Calculated properties

tetragonal Pd5Cu4Au4 (I4/m, #87)
functional: DFT-r2SCAN
mean Bader atomic volume of palladium: 15.4 Å³
mean Bader atomic volume of copper: 11.0 Å³
mean Bader atomic volume of gold: 17.7 Å³